formula; space group; method; DOS within ~0.2 eV of EF [states/eV per atom]
SrPt2ZnCd; I-4m2; DFT-LDA; 0.377